| crystal | symmetry | system | method | remark | result |
|---|---|---|---|---|---|
| NbVMo2B4 | Amm2 | - | r2SCAN+SOC | - | D(E) averaged from about 0.2 eV below to about 0.2 eV above E_F 0.422 states/eV per atom |
| (110) Hf2NiC surface | Cmcm | d_slab = 16.4 Å | r2SCAN | - | D(E) averaged from about 0.2 eV below to about 0.2 eV above E_F 0.518 states/eV per atom |
| (010) Fe4ZnGa surface | C2/m | d_slab = 6.0 Å | r2SCAN | - | D(E) averaged from about 0.2 eV below to about 0.2 eV above E_F 0.557 states/eV per atom; electron spin polarization in an energy window around E_F -37.00 %; largest on-site spin moment 2.932 μB |
| GdRuSi | P4/nmm | - | r2SCAN+SOC | - | D(E) averaged from about 0.2 eV below to about 0.2 eV above E_F 0.542 states/eV per atom; largest on-site spin moment 6.938 μB; magnitude of the largest atomic orbital magnetic moment 0.018 μB |
| (110) Y5IrZn4 surface | P4/mmm | d_slab = 4.9 Å | HSE06 | - | D(E) averaged from about 0.2 eV below to about 0.2 eV above E_F 0.839 states/eV per atom |
| Mg2La3In4 | C2/m | - | v2-sregTM | - | D(E) averaged from about 0.2 eV below to about 0.2 eV above E_F 0.622 states/eV per atom |
| Y3N2 | R-3m | - | HSE06 | - | D(E) averaged from about 0.2 eV below to about 0.2 eV above E_F 0.444 states/eV per atom |
| (0001) BaAu3Bi3 surface | P63/m | d_slab = 4.8 Å | WC | doubtful | D(E) averaged from about 0.2 eV below to about 0.2 eV above E_F 0.472 states/eV per atom |
| VPd2Ag | P4/mmm | (110) surface, 9.8 Å film | PBEsol | - | D(E) averaged from about 0.2 eV below to about 0.2 eV above E_F 0.834 states/eV per atom |
| (010) Ag2H2F5 surface | Immm | d_slab = 4.8 Å | HSE03 | - | D(E) averaged from about 0.2 eV below to about 0.2 eV above E_F 0.435 states/eV per atom |
| (100) MgZn2Al2 surface | I4/mmm | d_slab = 5.8 Å | r2SCAN | doubtful | D(E) averaged from about 0.2 eV below to about 0.2 eV above E_F 0.446 states/eV per atom |
| (001) Y4Ga2N surface | I4/mmm | d_slab = 22.3 Å | PBEsol | - | D(E) averaged from about 0.2 eV below to about 0.2 eV above E_F 0.493 states/eV per atom |
| Sc5Sb4Se | Immm | (100) surface, 8.1 Å film | PBEsol | - | D(E) averaged from about 0.2 eV below to about 0.2 eV above E_F 0.468 states/eV per atom |
| Pt4NiAg | P4/mmm | (110) surface, 3.9 Å film | PBEsol | - | D(E) averaged from about 0.2 eV below to about 0.2 eV above E_F 1.560 states/eV per atom; electron spin polarization in an energy window around E_F -16.80 %; largest on-site spin moment 0.716 μB |
| LaIrNi2 | R3m | (11-20) surface, 4.2 Å film | HSE06 | - | D(E) averaged from about 0.2 eV below to about 0.2 eV above E_F 0.465 states/eV per atom |
| (010) NbCo6Al5 surface | Cmmm | d_slab = 18.3 Å | HSE06 | - | D(E) averaged from about 0.2 eV below to about 0.2 eV above E_F 0.308 states/eV per atom; electron spin polarization in an energy window around E_F 9.95 %; largest on-site spin moment 1.436 μB |
| (11-20) TaMoN surface | R3m | d_slab = 5.9 Å | rev-vdW-DF2 | - | D(E) averaged from about 0.2 eV below to about 0.2 eV above E_F 0.625 states/eV per atom |
| (010) Fe5Si surface | Cmmm | d_slab = 11.8 Å | r2SCAN | - | D(E) averaged from about 0.2 eV below to about 0.2 eV above E_F 0.694 states/eV per atom; electron spin polarization in an energy window around E_F -50.19 %; largest on-site spin moment 2.953 μB |
| Sc3RuPd2 | P4/mmm | - | AM05 | - | D(E) averaged from about 0.2 eV below to about 0.2 eV above E_F 0.538 states/eV per atom |
| Pt3GeBi5 | P31m | (10-10) surface, 11.4 Å film | PBEsol | doubtful | D(E) averaged from about 0.2 eV below to about 0.2 eV above E_F 0.581 states/eV per atom |
| PtAg | - | (110)-cut slab, ~8 Å slab cut parallel to the {100} planes of the cubic parent structure | BEEF-vdW | - | D(E) averaged from about 0.2 eV below to about 0.2 eV above E_F 0.695 states/eV per atom |
| Sc5Fe | C2/m | - | PBEsol | - | D(E) averaged from about 0.2 eV below to about 0.2 eV above E_F 1.227 states/eV per atom; polycrystalline shear modulus in the Voigt-Reuss-Hill approximation 34.08 GPa; VRH Young's modulus 87.08 GPa; polycrystalline Poisson's ratio ν (Hill average) 0.277; longitudinal wave velocity of the polycrystalline aggregate 5.425 km s⁻¹; speed of sound (shear waves, polycrystal) 3.011 km s⁻¹ |
| TaNb2 | Cmmm | - | r2SCAN | - | D(E) averaged from about 0.2 eV below to about 0.2 eV above E_F 1.401 states/eV per atom |
| Ti3Cu2Al4 | C2/m | (110) surface, 11.2 Å film | PBEsol | - | D(E) averaged from about 0.2 eV below to about 0.2 eV above E_F 0.765 states/eV per atom |